An O atom (neighbours Ga at 1.87 Å (which has 5 O), Zn at 1.94 Å (4 O), In at 2.19 Å (6 O)) in amorphous In-Ga-Zn oxide (In:Ga:Zn = 2:2:1) (defect-free, quenched sample 4, 1 eV broadening, energy scale calibrated to ZnO's measured peak) was studied in r²SCAN with half a core hole (remark: not checked against measurements; a learned potential made the glass), where its peak cross-section of the O K-edge absorption (1st of 2 peaks) equals 0.89 Mb and its peak cross-section of the O K-edge absorption (2nd of 2 peaks) equals 0.93 Mb.
Within r²SCAN with a full core hole, an O atom (neighbours Ga at 1.82 Å (which has 4 O), Zn at 1.95 Å (4 O), Zn at 1.98 Å (4 O), In at 2.48 Å (5 O)) in a-InGaZnO4 (pristine structure from quench run 4, 1 eV line broadening, absolute energy scale set by the measured peak of ZnO) (remark: not checked against measurements; a learned potential made the glass) is found to have a peak cross-section of the O K-edge absorption (1st of 4 peaks) of 1.03 Mb, a peak cross-section of the O K-edge absorption (2nd of 4 peaks) of 0.79 Mb, a peak cross-section of the O K-edge absorption (3rd of 4 peaks) of 0.60 Mb and a peak cross-section of the O K-edge absorption (4th of 4 peaks) of 0.32 Mb.
Within r²SCAN with half a core hole, an O atom (neighbours In at 2.12 Å (which has 6 O), In at 2.12 Å (6 O), In at 2.13 Å (6 O)) in a-In2O3 (pristine structure from quench run 4, 1 eV line broadening, absolute energy scale set by the measured peak of ZnO) (remark: not checked against measurements; a learned potential made the glass) is found to have a peak cross-section of the O K-edge absorption (1st of 3 peaks) of 1.20 Mb, a peak cross-section of the O K-edge absorption (2nd of 3 peaks) of 0.80 Mb and a peak cross-section of the O K-edge absorption (3rd of 3 peaks) of 0.88 Mb.
Within r²SCAN with a full core hole, an O atom (neighbours Ga at 1.95 Å (which has 5 O), Zn at 2.00 Å (4 O), In at 2.10 Å (5 O), In at 2.35 Å (6 O)) in amorphous 3:1:1 indium-gallium-zinc oxide (pristine structure from quench run 2, 1 eV line broadening, absolute energy scale set by the measured peak of ZnO) (remark: not checked against measurements; a learned potential made the glass) is found to have a peak cross-section of the O K-edge absorption (1st of 2 peaks) of 1.38 Mb and a peak cross-section of the O K-edge absorption (2nd of 2 peaks) of 0.73 Mb.